DFT results

MgSTe (Te content 68.75%)/Zn0.3125Mg0.6875Se0.3125Te0.6875 interface on a (110) MgS0.3125Te0.6875 substrate by HSE06 with spin–orbit coupling -> electron barrier from the first layer into the second -0.0714 eV, hole barrier from the first layer into the second -0.225 eV, calculated first layer's gap 2.72 eV, calculated second layer's gap 2.42 eV
HfSi on ZnTe(001) by r²SCAN -> interface energy 1.06 J/m²
amorphous SiO2–Mo3Ni interface by r²SCAN (remark: a learned potential made the glass) -> effective work function 4.16 eV, work function of the parted electrode 4.17 eV, unrelaxed work of separation 1.40 J/m²
Cu(111) in contact with KCl(001) (rock salt structure) by r2SCAN+rVV10 (remark: this method failed a lab check: a work of adhesion's change between two substrates) -> work of separation 0.390 J/m², work of adhesion (at most twice the metal's surface energy) 0.393 J/m², contact angle 142 degrees
Fm-3m Ag(111) on P-31m CdAs2O6(10-11), lattice match 3 by r2SCAN+rVV10 with HSE06 band edges (remark: this method failed a lab check: a barrier's change between two metals on one substrate) -> electron barrier 0.511 eV, hole barrier 3.71 eV
β-(In0.125Ga0.875)2O3/β-Al0.5In0.5GaO3 interface on a (010) β-Al0.5In0.5GaO3 substrate by a dielectric-dependent hybrid with spin–orbit coupling -> electron barrier from the first layer into the second 0.171 eV, calculated first layer's gap 4.71 eV, calculated second layer's gap 4.68 eV
K0.5Ag0.5NbO3/Sr0.5Pb0.5TiO3 interface on a (001) KTa0.5Sb0.5O3 substrate by a dielectric-dependent hybrid with spin–orbit coupling -> hole barrier from the first layer into the second -0.619 eV, calculated first layer's gap 2.71 eV, calculated second layer's gap 2.61 eV
film of I4/mmm SrO2(001) on P-3m1 La2O2S(0001) by r2SCAN+rVV10 -> work of separation 0.782 J/m², shortest distance across 2.60 Å, interface dipole -0.125 eV
Pmn21 Cu3PSe4(010) covered by C2/c YNbO4(22-1) by r2SCAN+rVV10 with HSE06 band edges -> valence offset (film less substrate) -3.09 eV, conduction offset (film less substrate) 1.02 eV
film of Pnma Sb2S3(101) on P-3m1 BaMg2As2(0001), lattice match 2 by r2SCAN+rVV10 -> work of separation 0.500 J/m², shortest distance across 2.53 Å, interface dipole 0.602 eV
film of Fm-3m Pt(111) on Cmcm Fe3Al2Si4(010) by r2SCAN+rVV10 -> work of separation 4.76 J/m², shortest distance across 2.29 Å, contact potential 0.764 eV
P63/mmc MoSe2(0001) covered by Fm-3m SrCl2(111) by r2SCAN+rVV10 with HSE06 band edges -> valence offset (film less substrate) -2.57 eV, conduction offset (film less substrate) 2.68 eV
Ruddlesden–Popper Ba3Zr2O7 by r²SCAN -> density 6.08 g/cm³, energy above competing phases -1 meV/atom, cohesive energy 6.59 eV/atom
film of Pm-3m RbGeI3(100) on Fd-3m C(100) by r2SCAN+rVV10 -> shortest distance across 1.88 Å
Mn4FeGa3 [P-31m, trigonal], (10-11) surface plane by r²SCAN -> surface energy 1.64 J/m2
amorphous Al0.7Si0.3O1.65/GaN gate stack by r²SCAN (remark: a learned potential made the glass) -> insulator density 2.55 g/cm³, insulator's optical permittivity 2.39